First-principles data

PET-OMAD-S (machine-learned potential) predicts that intermetallic Mo$_{4}$IrRh$_{3}$ in I4/mmm has a polycrystalline shear modulus in the Voigt-Reuss-Hill approximation of 147.8 GPa, a Young's modulus (Voigt–Reuss–Hill average) of 374.8 GPa, a largest normal-mode wavenumber at the simulation cell's Brillouin-zone center of 221.8 1/cm, an excess enthalpy over a mechanical mixture of P4/mmm MoIr and P4/mmm MoRh of -3.941 meV per atom, a polycrystalline Poisson's ratio ν (Hill average) of 0.267 and a longitudinal wave speed c$_{L}$ in a polycrystal of 6.025 km s⁻¹. PET-OMat-S (machine-learned potential) gives the indium manganese gallium fluoride InMnGaF$_{6}$ in P312 a polycrystalline shear modulus in the Voigt-Reuss-Hill approximation of 11.92 GPa, a Young's modulus (Voigt–Reuss–Hill average) of 31.86 GPa, an elastic stiffness c11 of 69.54 GPa, an elastic stiffness c12 of 40.78 GPa, an elastic stiffness c13 of 19.88 GPa and an elastic stiffness c33 of 31.02 GPa. DFT-PBEsol predicts that ordered MgP$_{0.5}$As$_{1.5}$ in Cmc2$_{1}$ has a polycrystalline shear modulus in the Voigt-Reuss-Hill approximation of 17.44 GPa, a Young's modulus (Voigt–Reuss–Hill average) of 47.05 GPa, a polycrystalline Poisson's ratio ν (Hill average) of 0.349, a longitudinal wave speed c$_{L}$ in a polycrystal of 4.645 km s⁻¹ and a transverse sound velocity v$_{t}$ of the polycrystalline aggregate of 2.238 km s⁻¹. SevenNet-0 (machine-learned potential) gives the zirconium titanium vanadium nitride Zr$_{4}$TiVN$_{6}$ in P3m1 a polycrystalline shear modulus in the Voigt-Reuss-Hill approximation of 81.43 GPa, a Young's modulus (Voigt–Reuss–Hill average) of 220.8 GPa, an elastic stiffness c11 of 356.1 GPa, an elastic stiffness c12 of 204.0 GPa, an elastic stiffness c13 of 208.5 GPa and an elastic stiffness c33 of 339.5 GPa.